At the DFT-HSE06 level, interstitial Na in amorphous SiO2 (remark: this method failed its lab check; a learned potential made the glass; HSE06 spreads holes too much in silica) shows a standard deviation of the (+1/0) charge transition level above the VBM across sites of 0.16 eV.
At the DFT-HSE06 level, O-site Cl in amorphous strontium-titanium-oxygen (20 at.% Sr, 20 at.% Ti and 60 at.% O) (remark: this method failed its lab check; a learned potential made the glass) shows a standard deviation of the (+1/0) charge transition level above the VBM across sites of 0.15 eV.
According to DFT-HSE06, Al-site Nb in amorphous aluminum-nitrogen (50 at.% Al and 50 at.% N) (remark: this method failed its lab check in oxides; a learned potential made the glass) has a standard deviation of the (+2/+1) charge transition level above the VBM across sites of 0.40 eV and a standard deviation of the (+1/0) charge transition level above the VBM across sites of 0.12 eV.
At the DFT-HSE06 level, interstitial Co in a-Si3N4 (remark: this method failed its lab check in oxides; a learned potential made the glass; often metastable; the carrier often lies away from the defect) shows a standard deviation of the (+3/+2) charge transition level above the VBM across sites of 0.30 eV.
At the DFT-HSE06 level, N-site F in amorphous hafnium-silicon-nitrogen-oxygen (18.2 at.% Hf, 18.2 at.% Si, 18.2 at.% N and 45.5 at.% O) (remark: this method failed its lab check in oxides; a learned potential made the glass) shows a standard deviation of the (+2/+1) charge transition level above the VBM across sites of 0.38 eV, a standard deviation of the (+1/0) charge transition level above the VBM across sites of 0.88 eV, a standard deviation of the (0/-1) charge transition level above the VBM across sites of 0.25 eV, a standard deviation of the (+2/0) charge transition level above the VBM across sites of 0.59 eV and a standard deviation of the (+1/-1) charge transition level above the VBM across sites of 0.46 eV.
According to DFT-HSE06, Nb on Ga's site in amorphous Ga2O3 (remark: this method failed its lab check; a learned potential made the glass; often metastable) has a standard deviation of the (+1/0) charge transition level above the VBM across sites of 0.41 eV, a standard deviation of the (0/-1) charge transition level above the VBM across sites of 0.24 eV and a standard deviation of the (+1/-1) charge transition level above the VBM across sites of 0.21 eV.
At the DFT-HSE06 level, interstitial Li in amorphous hafnium-oxygen (33.3 at.% Hf and 66.7 at.% O) (remark: this method failed its lab check; a learned potential made the glass; the carrier often lies away from the defect) shows a standard deviation of the (+1/0) charge transition level above the VBM across sites of 0.15 eV.
At the DFT-HSE06 level, Ga-site As in amorphous indium-gallium-zinc-oxygen (14.3 at.% In, 14.3 at.% Ga, 14.3 at.% Zn and 57.1 at.% O) (remark: this method failed its lab check; a learned potential made the glass) shows a standard deviation of the (+1/0) charge transition level above the VBM across sites of 0.34 eV and a standard deviation of the (+2/0) charge transition level above the VBM across sites of 0.30 eV.
At the DFT-HSE06 level, a N vacancy defect in amorphous silicon-nitrogen-oxygen (36.4 at.% Si, 18.2 at.% N and 45.5 at.% O) (remark: this method failed its lab check in oxides; a learned potential made the glass; HSE06 spreads holes too much in silica) shows a standard deviation of the (+1/0) charge transition level above the VBM across sites of 0.46 eV, a standard deviation of the (0/-1) charge transition level above the VBM across sites of 0.56 eV and a standard deviation of the (+1/-1) charge transition level above the VBM across sites of 0.35 eV.
At the DFT-HSE06 level, interstitial Mg in amorphous silicon-nitrogen-oxygen (40 at.% Si, 40 at.% N and 20 at.% O) (remark: this method failed its lab check in oxides; a learned potential made the glass; the carrier often lies away from the defect) shows a standard deviation of the (+2/+1) charge transition level above the VBM across sites of 0.30 eV and a standard deviation of the (+1/0) charge transition level above the VBM across sites of 0.56 eV.
According to DFT-HSE06, Eu on Al's site in amorphous Al2O3 (remark: this method failed its lab check; a learned potential made the glass) has a standard deviation of the (0/-1) charge transition level above the VBM across sites of 0.22 eV.
At the DFT-HSE06 level, N on O's site in amorphous WO3 (remark: this method failed its lab check; a learned potential made the glass) shows a standard deviation of the (+1/0) charge transition level above the VBM across sites of 0.41 eV, a standard deviation of the (0/-1) charge transition level above the VBM across sites of 0.38 eV and a standard deviation of the (+1/-1) charge transition level above the VBM across sites of 0.32 eV.
According to DFT-HSE06, Mg on In's site in amorphous In2O3 (remark: this method failed its lab check; a learned potential made the glass) has a standard deviation of the (0/-1) charge transition level above the VBM across sites of 0.22 eV.
At the DFT-HSE06 level, Ge-site As in amorphous germanium-oxygen (33.3 at.% Ge and 66.7 at.% O) (remark: this method failed its lab check; a learned potential made the glass) shows a standard deviation of the (+1/0) charge transition level above the VBM across sites of 0.13 eV, a standard deviation of the (0/-1) charge transition level above the VBM across sites of 0.65 eV and a standard deviation of the (+1/-1) charge transition level above the VBM across sites of 0.29 eV.
At the DFT-HSE06 level, Hf-site Ag in amorphous hafnium-silicon-oxygen (16.7 at.% Hf, 16.7 at.% Si and 66.7 at.% O) (remark: this method failed its lab check; a learned potential made the glass) shows a standard deviation of the (0/-1) charge transition level above the VBM across sites of 0.36 eV, a standard deviation of the (-1/-2) charge transition level above the VBM across sites of 0.41 eV, a standard deviation of the (-2/-3) charge transition level above the VBM across sites of 0.59 eV, a standard deviation of the (0/-2) charge transition level above the VBM across sites of 0.28 eV and a standard deviation of the (-1/-3) charge transition level above the VBM across sites of 0.29 eV.
According to DFT-HSE06, interstitial Ag in amorphous yttrium-oxygen (40 at.% Y and 60 at.% O) (remark: this method failed its lab check; a learned potential made the glass) has a standard deviation of the (+3/+2) charge transition level above the VBM across sites of 0.15 eV, a standard deviation of the (+2/+1) charge transition level above the VBM across sites of 0.24 eV, a standard deviation of the (+1/0) charge transition level above the VBM across sites of 0.22 eV, a standard deviation of the (0/-1) charge transition level above the VBM across sites of 0.39 eV, a standard deviation of the (+3/+1) charge transition level above the VBM across sites of 0.10 eV and a standard deviation of the (+1/-1) charge transition level above the VBM across sites of 0.22 eV.
According to DFT-HSE06, Al-site Cu in amorphous aluminum-silicon-oxygen (25 at.% Al, 12.5 at.% Si and 62.5 at.% O) (remark: this method failed its lab check; a learned potential made the glass; HSE06 spreads holes too much in silica) has a standard deviation of the (0/-1) charge transition level above the VBM across sites of 0.41 eV and a standard deviation of the (-1/-2) charge transition level above the VBM across sites of 0.54 eV.
At the DFT-HSE06 level, interstitial H in amorphous tantalum-oxygen (28.6 at.% Ta and 71.4 at.% O) (remark: this method failed its lab check; a learned potential made the glass) shows a standard deviation of the (+1/-1) charge transition level above the VBM across sites of 0.23 eV.
According to DFT-HSE06, O-site Cl in amorphous lanthanum-oxygen (40 at.% La and 60 at.% O) (remark: this method failed its lab check; a learned potential made the glass; the carrier often lies away from the defect) has a standard deviation of the (+1/0) charge transition level above the VBM across sites of 0.15 eV and a standard deviation of the (0/-1) charge transition level above the VBM across sites of 0.05 eV.
According to DFT-HSE06, La-site Ta in amorphous lanthanum-aluminum-oxygen (20 at.% La, 20 at.% Al and 60 at.% O) (remark: this method failed its lab check; a learned potential made the glass) has a standard deviation of the (+2/+1) charge transition level above the VBM across sites of 0.23 eV, a standard deviation of the (+1/0) charge transition level above the VBM across sites of 0.53 eV, a standard deviation of the (0/-1) charge transition level above the VBM across sites of 0.20 eV, a standard deviation of the (+2/0) charge transition level above the VBM across sites of 0.36 eV and a standard deviation of the (+1/-1) charge transition level above the VBM across sites of 0.31 eV.
According to DFT-HSE06, interstitial F in amorphous tin-oxygen (33.3 at.% Sn and 66.7 at.% O) (remark: this method failed its lab check; a learned potential made the glass) has a standard deviation of the (0/-1) charge transition level above the VBM across sites of 0.29 eV.
At the DFT-HSE06 level, O-site Cl in amorphous zinc-tin-oxygen (20 at.% Zn, 20 at.% Sn and 60 at.% O) (remark: this method failed its lab check; a learned potential made the glass; only 3 of 6 sites gave a value) shows a standard deviation of the (0/-1) charge transition level above the VBM across sites of 0.66 eV.
According to DFT-HSE06, Al-site P in amorphous aluminum-nitrogen-oxygen (42.9 at.% Al, 14.3 at.% N and 42.9 at.% O) (remark: this method failed its lab check in oxides; a learned potential made the glass; often metastable) has a standard deviation of the (0/-1) charge transition level above the VBM across sites of 0.89 eV.
At the DFT-HSE06 level, La-site Hf in amorphous lanthanum-silicon-oxygen (18.2 at.% La, 18.2 at.% Si and 63.6 at.% O) (remark: this method failed its lab check; a learned potential made the glass) shows a standard deviation of the (+1/0) charge transition level above the VBM across sites of 0.42 eV, a standard deviation of the (0/-1) charge transition level above the VBM across sites of 0.44 eV and a standard deviation of the (+1/-1) charge transition level above the VBM across sites of 0.24 eV.
At the DFT-HSE06 level, Ge on Hf's site in amorphous La2Hf2O7 (remark: this method failed its lab check; a learned potential made the glass) shows a standard deviation of the (+1/0) charge transition level above the VBM across sites of 0.18 eV, a standard deviation of the (0/-1) charge transition level above the VBM across sites of 0.24 eV, a standard deviation of the (-1/-2) charge transition level above the VBM across sites of 0.43 eV and a standard deviation of the (0/-2) charge transition level above the VBM across sites of 0.27 eV.
At the DFT-HSE06 level, Nb-site Ga in amorphous niobium-oxygen (28.6 at.% Nb and 71.4 at.% O) (remark: this method failed its lab check; a learned potential made the glass; the carrier often lies away from the defect) shows a standard deviation of the (-2/-3) charge transition level above the VBM across sites of 0.09 eV and a standard deviation of the (-3/-4) charge transition level above the VBM across sites of 0.11 eV.
According to DFT-HSE06, Ti-site Bi in amorphous titanium-oxygen (33.3 at.% Ti and 66.7 at.% O) (remark: this method failed its lab check; a learned potential made the glass) has a standard deviation of the (+1/0) charge transition level above the VBM across sites of 0.26 eV, a standard deviation of the (0/-1) charge transition level above the VBM across sites of 0.16 eV and a standard deviation of the (+1/-1) charge transition level above the VBM across sites of 0.20 eV.
At the DFT-HSE06 level, interstitial H in amorphous zirconium-aluminum-oxygen (18.2 at.% Zr, 18.2 at.% Al and 63.6 at.% O) (remark: this method failed its lab check; a learned potential made the glass; the carrier often lies away from the defect) shows a standard deviation of the (+1/0) charge transition level above the VBM across sites of 0.35 eV and a standard deviation of the (0/-1) charge transition level above the VBM across sites of 0.47 eV.